carbon substituted for silicon near the interface of SiO₂ with the (112̄0) face of 4H-SiC (6.8 Å into the 4H-SiC from interface 1, at a site bonded to 4 C) was studied in r²SCAN (remark: one site in one model; shallow levels aren't counted), where its stable charge state q for all Fermi levels in the 4H-SiC gap equals 0.00 e.